At the VASP (PBEsol with hybrid band edges) level, 4H-SiC:Al ([Al] = 10^19.6 cm⁻³, growth temperature 1700 °C, anion share 0.8) shows a log10 of the holes per cm³ of 17.08, an acceptor level of 0.354 eV, a log10 of the solubility per cm³ of 19.60 and a supersaturation of -0.00187 eV. At the VASP (PBEsol with hybrid band edges) level, Li-doped SnSe (10^17.5 cm⁻³) grown at 700 °C with an anion share of 1 shows a log10 of the holes per cm³ of 19.75, a log10 of the compensating charge per cm³ of 15.94 and a supersaturation of -0.650 eV. At the DFT code (r²SCAN) level, Nb-doped WS$_{2}$ (10^19.8 cm⁻³) grown at 1100 °C with an anion share of 0.83 shows a log10 of the holes per cm³ of 19.80, an acceptor level of 0.110 eV, a log10 of the solubility per cm³ of 20.87 and a supersaturation of -0.709 eV.